C2/m CuAl (001) on Fm-3m TiC (100) by r²SCAN+rVV10 => work of separation (WoS) 2.41 J/m², closest atomic contact across the interface 1.91 Å, contact potential difference Φ(CuAl) − Φ(TiC) -0.13 eV
Pd(111) on BN(0001) (layered boron nitride structure) by r²SCAN+rVV10 (remark: this method failed its lab check) => interfacial cleavage energy 0.63 J/m², Wad (capped at 2γ_metal) 0.63 J/m², wetting angle 132 degrees
Im-3m Fe (100) on P4mm PbTiO3 (100) by r²SCAN+rVV10 (remark: this method failed a lab check: work of separation) => work of separation (WoS) 2.63 J/m²
P3_121 Te (10-10) on F-43m AlAs (100) by r²SCAN+rVV10 => work of separation (WoS) 1.34 J/m², closest atomic contact across the interface 2.56 Å, interface dipole (ID) -1.09 eV
Fm-3m AgCl (110) on P4_2/mnm FeF2 (110) by r²SCAN+rVV10 => work of separation (WoS) 0.66 J/m², closest atomic contact across the interface 2.36 Å, interface dipole (ID) 0.12 eV
P6_3/mmc Zn (0001) on Cmcm CaTi2O4 (001) by r²SCAN+rVV10 => work of separation (WoS) 1.36 J/m², closest atomic contact across the interface 2.28 Å, contact potential difference Φ(Zn) − Φ(CaTi2O4) 1.51 eV
R3m MoS2 (0001) on P6_3/mmc MoSe2 (0001) by r²SCAN+rVV10 => work of separation (WoS) 0.38 J/m², closest atomic contact across the interface 3.66 Å, interface dipole (ID) 0.14 eV
Pt(001) on PdCoO2(01−12) (delafossite structure) by r²SCAN+rVV10 => interfacial cleavage energy 2.34 J/m², Wad (capped at 2γ_metal) 2.34 J/m², wetting angle 94 degrees, interfacial spacing d 1.92 Å
P6_3/mmc Ta2AlC (0001) on P6_3/mmc Hf (0001) by r²SCAN+rVV10 => work of separation (WoS) 5.00 J/m², closest atomic contact across the interface 3.03 Å, contact potential difference Φ(Ta2AlC) − Φ(Hf) 0.40 eV
P6_3/mmc Ti3Al (0001) on Fd-3m ZnRh2O4 (111) by r²SCAN+rVV10 (remark: this method failed a lab check: work of separation) => work of separation (WoS) 5.00 J/m²
Pnma IrGe (001) on Cmc2_1 Ge2ON2 (110) by r²SCAN+rVV10 (remark: this method failed a lab check: work of separation) => work of separation (WoS) 2.25 J/m²
P6/mmm NbB2(10-11) on P63/mmc Al5C3N(0001) by r²SCAN+rVV10 (remark: this method failed a lab check: work of separation) => work of separation (WoS) 1.50 J/m²
Pm-3m YPt3 (110) on Pm-3m FeNi3 (110) by r²SCAN+rVV10 => work of separation (WoS) 4.36 J/m², closest atomic contact across the interface 2.40 Å, contact potential difference Φ(YPt3) − Φ(FeNi3) 0.61 eV
NiSi2 (111)/Cd (0001) interface by r²SCAN+rVV10 => interfacial cleavage energy 1.27 J/m², Wad (capped at 2γ_metal) 0.92 J/m², wetting angle 0 degrees, interfacial spacing d 2.54 Å
P-3m1 Pr2O2S (0001) on P6_3/mmc InSe (0001) by r²SCAN+rVV10 => work of separation (WoS) 0.45 J/m², closest atomic contact across the interface 3.32 Å, interface dipole (ID) 0.24 eV
Pnma Pd3B(110) on R-3m B(01-12) by r²SCAN+rVV10 (remark: this method failed a lab check: work of separation) => work of separation (WoS) 3.41 J/m²